First-principles data

DFT (r2SCAN) run on Ti₃CoPd₂Ge₃ (010) in No. 38, thickness t = 22.9 Å finished: WF = 3.87 eV
DFT (r2SCAN) run on IrPtGe₂ (100) in No. 31, thickness t = 3.7 Å finished: WF = 4.94 eV
DFT-PBE run on Y2C2IBr, sheet finished: WF = 4.41 eV
DFT (r2SCAN) run on rhombohedral Ni₃C (101̄0), thickness t = 6.5 Å finished: WF = 4.81 eV
DFT (r2SCAN) run on Ta₂WMo₃ (010) in No. 38, thickness t = 4.6 Å finished: WF = 4.61 eV
DFT (r2SCAN) run on In3GaTe4 in P-1, (010) surface, 13.9 Å film finished: WF = 4.17 eV
PBE+D3(BJ) run on MoReS₄ in No. 12, isolated sheet, N = 2 layers finished: WF = 4.36 eV
DFT-PBE run on NiSi (010) in No. 59, thickness t = 9.9 Å finished: WF = 4.89 eV [measured: NiSi (Pnma): work function = 4.84 eV (approximate value)]
DFT (r2SCAN) run on NiCuAl in P3m1, (11-20) surface, 6.7 Å film finished: WF = 4.43 eV
DFT (LDA) run on NbS₂ in No. 194, isolated sheet, N = 3 layers finished: WF = 6.37 eV
DFT-PBEsol run on V₂Al₅ (100) in No. 127, thickness t = 13.4 Å finished: WF = 4.23 eV
DFT-PBE run on TaNbMo₃ (112̄0) in No. 160, thickness t = 4.5 Å finished: WF = 4.42 eV
DFT-PBE run on SrSnP, (100) film, about 9 Å thick (on the ordered crystal's own axes), with Ga for the outermost Sn finished: WF = 2.75 eV
DFT-PBEsol run on Ge₂Si₅C (100) in No. 82, thickness t = 7.9 Å finished: WF = 4.69 eV
DFT-PBE run on TiTaCo₂Si₂ (100) in No. 31, thickness t = 5.5 Å finished: WF = 4.52 eV
DFT-PBEsol run on V₄GaS₈ (001) in No. 216, thickness t = 9.8 Å finished: WF = 5.08 eV
BLYP run on bcc Fe in Im-3m, (110) surface, 6.0 Å film finished: WF = 4.15 eV [measured: work function = 5.05 eV (bcc, single crystal, (110) face)]
DFT-PBE run on L12 LiAl₃ (111), thickness t = 9.3 Å finished: WF = 3.95 eV
DFT-PBE run on MgLaHg₂ (110) in No. 225, thickness t = 7.9 Å finished: WF = 3.47 eV
r2SCAN+SOC run on NaTh₃ (111) in No. 221, thickness t = 8.6 Å finished: WF = 3.49 eV
DFT (r2SCAN) run on Ni₃S₂ (101̄1) in No. 155, thickness t = 4.1 Å finished: WF = 4.71 eV
DFT-PBE run on CuSi2P3 in P3m1, (11-20) surface, 7.5 Å film finished: WF = 4.86 eV
DFT-PBE run on IrCoNiSi₆ (100) in No. 107, thickness t = 5.7 Å finished: WF = 4.75 eV
DFT-PBEsol run on AgIn (112̄0) in No. 187, thickness t = 7.9 Å finished: WF = 4.11 eV
DFT-PBEsol run on WRuO4 in Cmmm, (010) surface, 6.8 Å film finished: WF = 5.51 eV
DFT-PBE run on Pd, slab cut parallel to the (001) plane, thickness ≈ 10 Å, Ir substituted for the outermost Pd finished: WF = 5.69 eV
DFT-PBEsol run on L10 NiFe (101), thickness t = 10.1 Å finished: WF = 5.04 eV
DFT-PBEsol run on trigonal Te (0001), thickness t = 4.0 Å finished: WF = 4.16 eV [measured: Te (P3121): work function = 4.8 eV (photoelectric)]
DFT-PBE run on Ti2Ag in I4/mmm, (001) surface, 11.8 Å film finished: WF = 3.27 eV
optB88-vdW run on BaN₂ (010) in No. 15, thickness t = 6.5 Å finished: WF = 1.84 eV
DFT-PBEsol run on RuPt (112̄0) in No. 187, thickness t = 5.5 Å finished: WF = 5.01 eV
DFT-PBEsol run on RuCoGeSi (100) in No. 4, thickness t = 4.6 Å finished: WF = 4.54 eV